DFT results

crystal, system, theory, average length of the stretching bonds [Å]
α-cristobalite SiO2(101) with 4.9 single silanols per nm², "band of the O-C stretch of CH3 bonded to O (the 2nd highest in wavenumber of 3 such; one mode per cell) at the reacting site before the step O-Hf(OMe)3* → O-HfH(OMe)2* + H2C=O (earlier: Hf(OMe)4 monomer binds at O-H and loses OMe as MeOH), 1.6 nm² cell", rev-vdW-DF2, 1.422